Simulation summary

## stannite Cu2CdGeTe4, Sb_{Ge} defect
r2SCAN+rVV10 with HSE06 band edges results
0–0 transition energy for hole capture starting from charge state 0: 0.48 eV
Franck–Condon relaxation energy on hole trapping by the 0 charge state: 0.10 eV
average vibrational quantum for hole capture by a center of charge 0: 15 meV
lower bound on the Huang–Rhys factor S for hole capture in charge state 0: 7.0
classical activation energy for non-radiative capture of a hole by the defect with charge 0: 0.34 eV
photoluminescence peak energy for radiative recombination of a valence-band hole with the defect in charge state 0: 0.38 eV

## BaCu2As2 [I4/mmm], (103) surface, ending in Cu over As
DFT-r2SCAN results
outward relaxation of surface Cu atoms relative to the slab center: -0.79 Å